When Cr migration by the vacancy mechanism in W2C in P-31m (on W's site, paired with a vacancy of W) is calculated with RPBE on r2SCAN geometries, the magnetic moment of Cr (in the lowest state) is 1.31 μB. When the HCHO–H bond-breaking step CH2OH* → HCHO* + H* on Al-terminated D023-ZrAl3(110) is calculated with optB88-vdW//rev-vdW-DF2 (remark: not checked against measurements), the reaction energy (each species adsorbed separately) is -0.43 eV. When a Re_i center in diamond cubic Si (charge 0, spin 1/2, about D2 symmetry, nucleus: Si with 4 Si at 2.35 to 2.36 Å, 4.5 Å from the atom with the most spin, mean of 4 alike, the lower in axial coupling's size of 2 such) is calculated with hybrid DFT (HSE06), the net spin on the atom (in its Voronoi cell) is 0.005 electrons, the net s spin on the atom (in its PAW sphere) is 0.001 electrons and the net p spin on the atom (in its PAW sphere) is 0.001 electrons. We ran DD-PBE0 on HSE06 geometries on Sr on Ga's site in wurtzite GaN in P63mc (charge 0, spin 1/2, about Cs symmetry, nucleus: Ga with 4 N at 1.92 to 1.98 Å, 1.98 Å from the atom with the most spin) (remark: the isotropic part lacks core polarization) and found that its isotropic ⁶⁹Ga hyperfine coupling a is -68.5 MHz and its axial ⁶⁹Ga hyperfine coupling b (A∥ = a + 2b) is -2.30 MHz.